| Crystal | Case | Method | Remark | Result |
|---|---|---|---|---|
| Si(110)/SiO$_2$/HfO$_2$ stack | O atom (bonded to 1 H at 0.97 Å and 2 Hf at 2.15 to 2.26 Å; bonded to the added H; 4.7 Å into the amorphous HfO2 from the SiO2/HfO2 interface nearest the channel's lower face) at interstitial H (charge +1; 5.2 Å into the amorphous HfO2 from the SiO2/HfO2 interface nearest the channel's lower face) in a stack | r2SCAN ΔSCF on HSE06 geometries | atoms' shifts narrowly missed their lab check; one small model of the interface; includes a wider rearrangement of the stack; includes this model's interface dipole | O 1s CLS vs. the average BE in the interior of the defect-free a-SiO$_2$ layer atop the channel -0.20 eV |
| GaAs(110) (clean surface) | surface As atom (bonded to 3 Ga, and to Ti of the adsorbate; 0.3 Å below the adsorbate-free surface's top heavy atom) beside the adsorbed product of the step TiCl4 → TiCl3* + Cl*, coverage 0.74 per nm² | PBEsol ΔSCF on r2SCAN+rVV10 geometries | its lab check passed, but had no case like this; the product may have lower forms | arsenic 3d5/2 core-electron binding energy shift (ΔCEBE) from the same level in the substrate 0.20 eV |